Task: estimate the EAM (force field) result for TiTaW2 (P-3m1, #164) ([11-20] axis strained uniaxially by -1%).
Answer: strain energy Es 1.413 meV per atom and uniaxial normal stress (compression negative) -2.699 GPa

Q: What does PBE give for MoWO6 (P4mm, #99) ([100] axis strained uniaxially by +3%)?
A: The strain energy Es is 8.215 meV per atom and the uniaxial normal stress (compression negative) is 6.181 GPa.